Calculated properties

Formula; Symmetry; Case; Theory; Remark; Result
Al4YMg(10-10) slab; P-3m1; 14.3 Å film; DFT-r2SCAN; -; electronic density of states near the Fermi level (within about 0.2 eV) 0.489 states/eV per atom
MnCrNb2(110) slab; Fm-3m; 10.8 Å film; MGGAC; -; net magnetization 0.53 μB/atom
Fe2PtAl3; P4/mmm; -; MACE-MPA-0 (machine-learned potential); -; "Hill shear modulus 76.71 GPa; E_Hill 200.3 GPa; C11 205.5 GPa; C12 146.0 GPa; C13 143.6 GPa; C33 282.6 GPa"
YSc2Ga3N6; C2/m; neutral N vacancy (site 1 of 2), 36-atom cell; DFT-HSE06; -; "calculated largest gap near EF 1.321 eV; calculated energy gap between occupied and unoccupied states 0.000 eV"
Cu4Ag5; Fmm2; -; r²SCAN+SOC; doubtful: it includes the strain energy of another functional's geometry; formation energy per atom 0.10 eV atom⁻¹
CdGeN2; I-42d; (110) surface, 3.5 Å film; r²SCAN+D3(BJ); -; calculated VBM–CBM gap 1.45 eV
Zr2Hf2C3O; R-3m; neutral point defect Vac_Hf, 32-atom cell; DFT-PBEsol; -; electronic density of states near the Fermi level (within about 0.4 eV) 0.199 states/eV per atom
Ti3Co2Cu3; P-62m; Au substituting for Cu, 1 in 9; DFT-r2SCAN; -; substitution energy -0.74 eV
Sc6O5; C2/m; neutral point defect Vac_O (site 2 of 3), 33-atom cell; DFT-r2SCAN; -; electronic density of states near the Fermi level (within about 0.4 eV) 0.516 states/eV per atom
A15 AuNb3; -; point defect Mo_Au, 1 in 8; DFT-HSE06; -; electronic density of states near the Fermi level (within about 0.4 eV) 0.889 states/eV per atom
Hg3STe2; C2; Sb substituting for Te, 1 in 8; MACE-MPA-0 (machine-learned potential); -; substitution energy 0.73 eV
SbAs5S3Se6; Cm; -; r²SCAN+D3(BJ); -; "directional harmonic mean hole mass ⟨1/mh*⟩⁻¹ 0.696 mₑ; 50th-percentile optical transition energy 2.565 eV; formation energy referenced to the R-3m phases of Sb2SSe2 and As2SSe2 3.717 meV/atom"